PBE0-D3(BJ) on r²SCAN+rVV10 geometries gives the reaction La-O + H2 → La-H + H-O of one molecule with one La-O bond in La₂O₃ in non-crystalline form (a single typical 2.41 Å bond between the attacked La (bound to 7 O) and the leaving O (bound to 3 La, angles to the bond 104° and 122°)) (remark: barely checked against measurements; a learned potential made the glass; other bonds change too; probably about 0.2 eV too low, to judge by coupled cluster on molecules; the search is unsure in glasses with a metal; the attacked bond doesn't fully break; includes a lasting rearrangement of the glass; the product is barely a minimum) a transition-state energy relative to the gas-phase molecule and pristine glass of 0.84 eV.

r²SCAN on r²SCAN+rVV10 geometries predicts that the reaction C=C + NH3 → C(NH2)-CH of one molecule with one C=C bond in a-C:H with 36 at.% H (modeled as C₉₆H₅₄) (at one 1.35 Å bond picked for a low transition state and for a low product, with the attacked C bonded to 1 H and 2 C, and the double bond's other C to 1 H and 2 C at angles of 118° and 126° to the bond) (remark: barely checked against measurements; the glass is a bond-switching model; probably about 0.2 eV too low, to judge by coupled cluster on molecules) has a transition-state energy relative to the gas-phase molecule and pristine glass of 1.90 eV and a ΔE‡ relative to the molecule's lowest minimum beside the bond of 2.11 eV.

rev-vdW-DF2 on r²SCAN+rVV10 geometries gives the reaction Ge-Se + NH3 → Ge-NH2 + H-Se of one molecule with one Ge-Se bond in GeSe in non-crystalline form (for a representative 2.4 Å Ge–Se bond, attacked Ge coordinated by 2 Se and 2 Ge, leaving Se by 2 Ge, Ge–Se–Ge angle 96°) (remark: barely checked against measurements; a learned potential made the glass; probably about 0.2 eV too low, to judge by coupled cluster on molecules; the highest of 2 saddles; the attacked bond doesn't fully break) a transition-state energy relative to the gas-phase molecule and pristine glass of 1.56 eV.

PBE0-D3(BJ) on r²SCAN+rVV10 geometries gives the reaction Si-O + HBr → Si-Br + H-O of one molecule with one Si-O bond in Si₄O₅N₂ in non-crystalline form (site selected as typical, Si–O distance 1.64 Å, first shell of 3 O and 1 N for the attacked Si and 2 Si for the leaving O, Si–O–Si = 117°) (remark: barely checked against measurements; a learned potential made the glass; probably about 0.2 eV too low, to judge by coupled cluster on molecules) a transition-state energy relative to the gas-phase molecule and pristine glass of 2.24 eV and a ΔE‡ relative to the molecule's lowest minimum beside the bond of 0.97 eV.

rev-vdW-DF2//r²SCAN+rVV10 gives the reaction O-H* + Si2Cl6 → O-Si(SiCl3)Cl2* + HCl (first ligand exchange; SiCl3 = trichlorosilyl) on dried amorphous SiO2, with strained, exposed Si and 1.4 free OH per nm² (A_cell = 1.45 nm²) (remark: r2SCAN+rVV10 missed its lab check on barriers; one patch of a glass that a learned potential made) a barrier height measured from the separated reactants of 0.15 eV and an activation barrier for the reverse reaction, starting from the adsorbed products of 0.58 eV.

r²SCAN on r²SCAN+rVV10 geometries predicts that the reaction Na-O + NH3 → Na-NH2 + H-O of one molecule with one Na-O bond in Na₂Si₂O₅ in non-crystalline form (reacting bond 2.2 Å long, chosen for low transition-state and product energies, attacked atom Na bonded to 3 O, leaving atom O bonded to 1 Si and 2 Na, angles 87° and 145° to the bond) (remark: barely checked against measurements; a learned potential made the glass; other bonds change too; probably about 0.2 eV too low, to judge by coupled cluster on molecules; the search is unsure in glasses with a metal; includes a lasting rearrangement of the glass) has a transition-state energy relative to the gas-phase molecule and pristine glass of 0.57 eV.

rev-vdW-DF2 on r²SCAN+rVV10 geometries gives the reaction B-O + CH3OH → B-OCH3 + H-O of one molecule with one B-O bond in borophosphosilicate glass (BPSG) with 3 B and 2 P atoms per 14 Si atoms (Si₂₈B₆P₄O₇₅ cell) (at one 1.37 Å bond between the attacked B (bonded to 3 O) and the leaving O (bonded to 1 B and 1 Si, bond angle 125°), selected for its low transition state) (remark: barely checked against measurements; the glass is a bond-switching model; probably about 0.2 eV too low, to judge by coupled cluster on molecules) a transition-state energy relative to the gas-phase molecule and pristine glass of 0.54 eV and a ΔE‡ relative to the molecule's lowest minimum beside the bond of 1.14 eV.

rev-vdW-DF2//r²SCAN+rVV10 gives the ligand transfer F* + AlCl(CH3)2 → CH3* + AlFCl(CH3), which hands CH3 to a top Ga atom (originally bonded to 3 N and 3 F) on GaN (0001) slab carrying 0.75 F per top Ga (1.40 nm² slab cell) (remark: r2SCAN+rVV10 missed its lab check on barriers; a barrierless path may exist; a bond has opened before the start, over an unknown barrier; the polar slab has an unscreened field) an E_TS − E_separated reactants of -2.49 eV and a reverse activation barrier relative to the adsorbed products of 1.44 eV.

PBE0-D3(BJ) on r²SCAN+rVV10 geometries predicts that the reaction Si-H + HBr → Si-Br + H2 of one molecule with one Si-H bond in a-SiC:H with 42 at.% H (modeled as Si₄₀C₄₄H₆₀) (search over bonds of this kind, lowest result) (remark: barely checked against measurements; the glass is a bond-switching model; probably about 0.2 eV too low, to judge by coupled cluster on molecules) has a transition-state energy relative to the gas-phase molecule and pristine glass of 0.40 eV.

rev-vdW-DF2 on r²SCAN+rVV10 geometries gives the reaction Se-Se + CH3OH → Se-OCH3 + H-Se of one molecule with one Se-Se bond in GeSe₂ in non-crystalline form (at one 2.38 Å bond picked for a low transition state, with the attacked Se bonded to 1 Ge and 1 Se, and the leaving Se to 1 Ge and 1 Se at an angle of 96° to the bond) (remark: barely checked against measurements; a learned potential made the glass; probably about 0.2 eV too low, to judge by coupled cluster on molecules; a higher saddle may lie on the way; counted from a lower form of the glass) a transition-state energy relative to the gas-phase molecule and pristine glass of 1.20 eV.

r²SCAN+rVV10 gives the reaction Si-H + H2S → Si-SH + H2 of one molecule with one Si-H bond in a-Si:H with 10 at.% H (H₁₂Si₁₀₈ model) (a single Si–H bond, 1.5 Å, chosen for a low product, whose attacked Si has 1 H and 3 Si nearest neighbours and whose leaving H has 1 Si) (remark: barely checked against measurements; a learned potential made the glass; some cells of the glass have a lower form; probably about 0.2 eV too low, to judge by coupled cluster on molecules) a transition-state energy relative to the gas-phase molecule and pristine glass of 1.48 eV.

r²SCAN on r²SCAN+rVV10 geometries predicts that the reaction Ti-O + NH3 → Ti-NH2 + H-O of one molecule with one Ti-O bond in SrTiO₃ in non-crystalline form (at a representative 1.83 Å Ti–O bond, attacked Ti coordinated by 5 O, leaving O by 2 Ti and 2 Sr at 90°, 94° and 129° to the bond) (remark: barely checked against measurements; a learned potential made the glass; other bonds change too; probably about 0.2 eV too low, to judge by coupled cluster on molecules; the search is unsure in glasses with a metal; the attacked bond doesn't fully break) has a transition-state energy relative to the gas-phase molecule and pristine glass of 2.02 eV.

PBE0-D3(BJ) on r²SCAN+rVV10 geometries gives the reaction Si-O + NH3 → Si-NH2 + H-O of one molecule with one Si-O bond in La₂Si₂O₇ in non-crystalline form (one site chosen for a low-lying TS, bond length 1.62 Å, attacked Si neighbors: 4 O, leaving O neighbors: 1 Si + 2 La, angles to the bond: 85°, 125°) (remark: barely checked against measurements; a learned potential made the glass; other bonds change too; probably about 0.2 eV too low, to judge by coupled cluster on molecules; the search is unsure in glasses with a metal; the highest of 3 saddles; a higher saddle may lie on the way) a transition-state energy relative to the gas-phase molecule and pristine glass of 0.47 eV.

HSE06-D3(BJ)//r²SCAN+rVV10 with a ωB97M-V cluster correction gives the etch step (*Ge)2(*GeCl)GeCl + H2O(g) → (*Ge)2(*GeCl)Ge(OH) + HCl(g) (H2O replacing Cl) on Cl-terminated Ge(100)-(2×1) (one Cl per dimer atom) (A_cell = 1.28 nm²) (remark: r2SCAN+rVV10 missed its lab check on barriers) an energy of the transition state with respect to the infinitely separated reactants of 0.41 eV and an E_a,rev (from adsorbed products) of 0.05 eV.

rev-vdW-DF2 on r²SCAN+rVV10 geometries gives the reaction Ta-N + H2S → Ta-SH + H-N of one molecule with one Ta-N bond in Ta₃N₅ in non-crystalline form (search over bonds of this kind, lowest result) (remark: barely checked against measurements; a learned potential made the glass; probably about 0.2 eV too low, to judge by coupled cluster on molecules; the search is unsure in glasses with a metal; the molecule may have easier ways to react; the attacked bond doesn't fully break) a transition-state energy relative to the gas-phase molecule and pristine glass of 1.78 eV.

rev-vdW-DF2 on r²SCAN+rVV10 geometries predicts that the reaction Al-N + NH3 → Al-NH2 + H-N of one molecule with one Al-N bond in Al₃O₃N in non-crystalline form (attack at Al with 1 O and 3 N nearest neighbors, breaking a typical 1.91 Å bond to N, which has 4 Al neighbors and bond angles of 87°, 113° and 114° with that bond) (remark: barely checked against measurements; a learned potential made the glass; other bonds change too; probably about 0.2 eV too low, to judge by coupled cluster on molecules; the search is unsure in glasses with a metal; the attacked bond doesn't fully break) has a transition-state energy relative to the gas-phase molecule and pristine glass of 3.54 eV.

rev-vdW-DF2//r²SCAN+rVV10 predicts that the etch step (*Si)SiI3 + I(g) → *Si• + SiI4(g) (I• breaking the last Si-Si back bond; once the site has reacted with 2 HI) on H-terminated Si(111) with one H per top-layer Si atom (1.15 nm² slab cell) (remark: r2SCAN+rVV10 missed its lab check on barriers; its electronic state is in doubt; other bonds change too; semilocal DFT tends to lower or remove radicals' barriers; the path was followed in a higher electronic state; without the halogen atom's spin-orbit coupling) has an E_TS − E_separated reactants of 0.32 eV.

r²SCAN on r²SCAN+rVV10 geometries predicts that the reaction Al-O + HCl → Al-Cl + H-O of one molecule with one Al-O bond in Al₂SiO₅ in non-crystalline form (single 1.92 Å bond picked for low TS energy, attacked Al 5-fold coordinated by O, leaving O 3-fold coordinated by Al with its other bonds at 124° and 127° to this one) (remark: barely checked against measurements; a learned potential made the glass; probably about 0.2 eV too low, to judge by coupled cluster on molecules; the search is unsure in glasses with a metal) has a transition-state energy relative to the gas-phase molecule and pristine glass of 0.02 eV and a ΔE‡ relative to the molecule's lowest minimum beside the bond of 0.35 eV.

r²SCAN on r²SCAN+rVV10 geometries gives the reaction Si-N + H2 → Si-H + H-N of one molecule with one Si-N bond in hydrogenated amorphous silicon carbonitride (a-SiCN:H, 21 at.% H, Si₄₆N₃₂C₂₆H₂₈ cell) (for a single 1.94 Å bond selected for its low transition-state energy, attacked Si coordinated by 2 N and 2 C, leaving N by 3 Si at 103° and 144° to that bond) (remark: barely checked against measurements; the glass is a bond-switching model; this glass's gap and easiest reactions may be those of defects; probably about 0.2 eV too low, to judge by coupled cluster on molecules) a transition-state energy relative to the gas-phase molecule and pristine glass of 1.24 eV and a ΔE‡ relative to the molecule's lowest minimum beside the bond of 0.74 eV.

rev-vdW-DF2 on r²SCAN+rVV10 geometries gives the reaction As-Se + HF → As-F + H-Se of one molecule with one As-Se bond in As₂Se₃ in non-crystalline form (3-bond average, typical sites) (remark: barely checked against measurements; a learned potential made the glass; probably about 0.2 eV too low, to judge by coupled cluster on molecules; at some sites a higher saddle may lie on the way) a transition-state energy relative to the gas-phase molecule and pristine glass of 0.88 eV and a ΔE‡ relative to the molecule's lowest minimum beside the bond of 1.22 eV.

rev-vdW-DF2 on r²SCAN+rVV10 geometries predicts that the reaction Y-O + NH3 → Y-NH2 + H-O of one molecule with one Y-O bond in amorphous Y2Si2O7 (lowest found in a search over such bonds) (remark: barely checked against measurements; a learned potential made the glass; probably about 0.2 eV too low, to judge by coupled cluster on molecules; the search is unsure in glasses with a metal; the attacked bond doesn't fully break) has a transition-state energy relative to the gas-phase molecule and pristine glass of 0.15 eV.

rev-vdW-DF2 on r²SCAN+rVV10 geometries predicts that the reaction In-O + H2S → In-SH + H-O of one molecule with one In-O bond in amorphous InGaZnO4 (at one 2.12 Å bond picked as typical, with the attacked In bonded to 5 O, and the leaving O to 4 In at angles of 90°, 99° and 117° to the bond) (remark: barely checked against measurements; a learned potential made the glass; other bonds change too; probably about 0.2 eV too low, to judge by coupled cluster on molecules; the search is unsure in glasses with a metal; the attacked bond doesn't fully break) has a transition-state energy relative to the gas-phase molecule and pristine glass of 3.97 eV.

RPBE//r²SCAN+rVV10 predicts that the etch step (*N)(*O)2Si(NH2) + HCl(g) → (*N)(*O)SiCl(NH2) + *OH (HCl breaking the Si-O back bond) on amorphous Si2N2O with 1.7 NH2, 3.4 OH and 3.4 NH per nm² (at the Si that starts bonded to O at 1.63, O at 1.64, N at 1.71 and N at 1.72 Å, whose 1.63 Å bond breaks, 1.18 nm² cell) (remark: r2SCAN+rVV10 missed its lab check on barriers; a higher saddle may lie on the way; its edge-sharing tetrahedra may be unusually reactive; one patch of a glass that a learned potential made; one site of one small amorphous model; the saddle covers only a later part of the step; the surface is metastable, as it has a lower form) has an energy of the transition state with respect to the infinitely separated reactants of 1.00 eV.

PBE0-D3(BJ) on r²SCAN+rVV10 geometries predicts that the reaction Hf-O + H2 → Hf-H + H-O of one molecule with one Hf-O bond in Hf₂Si₂O₅N₂ in non-crystalline form (single 2.21 Å bond picked for low TS energy, attacked Hf 6-fold coordinated by O, leaving O 3-fold coordinated by Hf with its other bonds at 99° and 137° to this one) (remark: barely checked against measurements; a learned potential made the glass; other bonds change too; probably about 0.2 eV too low, to judge by coupled cluster on molecules; the search is unsure in glasses with a metal; the attacked bond doesn't fully break; a higher saddle may lie on the way) has a transition-state energy relative to the gas-phase molecule and pristine glass of 0.68 eV and a ΔE‡ relative to the molecule's lowest minimum beside the bond of 0.93 eV.

rev-vdW-DF2 on r²SCAN+rVV10 geometries gives the reaction Ge-S + H2 → Ge-H + H-S of one molecule with one Ge-S bond in GeS₂ in non-crystalline form (for one representative 2.26 Å Ge–S bond, attacked Ge coordinated by 4 S, leaving S by 2 Ge, Ge–S–Ge angle 83°) (remark: barely checked against measurements; a learned potential made the glass; probably about 0.2 eV too low, to judge by coupled cluster on molecules) a transition-state energy relative to the gas-phase molecule and pristine glass of 1.91 eV and a ΔE‡ relative to the molecule's lowest minimum beside the bond of 1.96 eV.

PBE0-D3(BJ) on r²SCAN+rVV10 geometries predicts that the reaction Hf-O + H2S → Hf-SH + H-O of one molecule with one Hf-O bond in HfSiO₄ in non-crystalline form (a single typical 2.06 Å bond between the attacked Hf (bound to 6 O) and the leaving O (bound to 3 Hf, angles to the bond 111° and 115°)) (remark: barely checked against measurements; a learned potential made the glass; other bonds change too; probably about 0.2 eV too low, to judge by coupled cluster on molecules; the search is unsure in glasses with a metal; the attacked bond doesn't fully break) has a transition-state energy relative to the gas-phase molecule and pristine glass of 1.42 eV and a ΔE‡ relative to the molecule's lowest minimum beside the bond of 0.70 eV.

ωB97M-V//r²SCAN+rVV10 gives the ligand transfer F* + B(OCH3)3 → OCH3* + BF(OCH3)2, which hands OCH3 to a top Zn atom (originally bonded to 4 F and 1 O) on fluorinated wurtzite ZnO(10-10) with 11.9 F/nm² (1.34 nm² slab cell) (remark: r2SCAN+rVV10 missed its lab check on barriers; a higher saddle may lie on the way; a lower path may exist; the saddle covers only a later part of the step; the surface is metastable, as it has a lower form) an E_TS − E_separated reactants of -0.61 eV.

rev-vdW-DF2 on r²SCAN+rVV10 geometries predicts that the reaction Si-O + HBr → Si-Br + H-O of one molecule with one Si-O bond in amorphous carbon-doped silicon oxide (SiCOH) with a methyl/Si molar ratio of one third (represented by Si₃₀C₁₀O₅₅H₃₀) (local geometry of one 1.63 Å bond selected for low product-state energy: target Si linked to 3 O and 1 C, outgoing O to 2 Si with a bridging angle of 151°) (remark: barely checked against measurements; the glass is a bond-switching model; probably about 0.2 eV too low, to judge by coupled cluster on molecules) has a transition-state energy relative to the gas-phase molecule and pristine glass of 0.93 eV and a ΔE‡ relative to the molecule's lowest minimum beside the bond of 0.82 eV.